Calculated properties

Formula	Case	Functional	Remark	Result
amorphous HfO2 between W(110) electrodes	Hf atom (bonded to 5 O at 2.05 to 2.17 Å and 1 W at 3.32 Å; 2.7 Å into the amorphous HfO2 from the electrode's outer plane) in a stack	PBEsol ΔSCF on r2SCAN geometries	atoms' shifts narrowly missed their lab check; one small model of the interface; the stack has a lower, rebuilt form; a final state screened by an electron from the metal, up to 1 eV under the poorly screened one; the oxide's binding energies are probably too high	Hf 4f core-level shift relative to the free HfF4 molecule (solid BE from E_F, molecular BE from E_vac) -8.95 eV
unpassivated silicon (100) in the p(2×2) tilted-dimer structure	F atom (bonded to Si of the surface; one of 2 alike) of reacted octafluorocyclobutane (split into C4F6 (with no bond to the surface) and 2 × F (on Si)), 0.85 nm⁻² coverage	r2SCAN ΔSCF on r2SCAN+rVV10 geometries	its lab check passed, but had no case like this; other products may be lower	binding energy E_b of the fluorine 1s level with respect to the vacuum level of the surface without adsorbates (calibrated to one measured line) 690.44 eV